First-principles data

Task: estimate the DFT (PBEsol) result for a neutral C-on-N antisite in HgZnC4N4S4 (P1) (28-atom cell, from the pure elements) (remark: doubtful: it relaxed to a cell whose proportions differ from the given one's by over 8%).
Answer: formation enthalpy 3.54 eV

Task: estimate the HSE06 hybrid DFT result for a neutral Ba vacancy (V_Ba) in BaScB2O6 (R-3, #148) (40-atom simulation cell, with respect to the elemental phases) (remark: doubtful: it includes the strain energy of another functional's geometry).
Answer: formation enthalpy 11.82 eV